Computed values

According to hybrid DFT (HSE06), YAgTe$_2$ (space group Pmm2, no. 25) has a calculated band gap of 0.46 eV.
At the DFT (r2SCAN) level, YTl$_2$BiS$_4$ (space group P2/m, no. 10) shows a hole mass (harmonic mean over directions) of 0.447 m_e.
At the DFT (r2SCAN) level, Ga$_3$As$_2$Sb (space group P3m1, no. 156) shows an energy of formation of -0.35 eV per atom.
At the PBEsol+SOC level, Na$_2$Al$_2$S$_3$Se (space group C2, no. 5) (remark: doubtful: it includes the strain energy of another functional's geometry) shows an energy of formation of -1.16 eV per atom.